Simulation summary

| compound | space group | case | theory | electron affinity [eV] |
|---|---|---|---|---|
| ordered RbCl₀.₈I₀.₂ | C2/m | (1 0 0) surface, 13.7 Å thick film | DFT-r2SCAN | 0.7 |
| Cd4ZnS5 | - | (010) film, about 10 Å thick ({110} on the underlying cubic axes) | DFT-r2SCAN | 4.1 |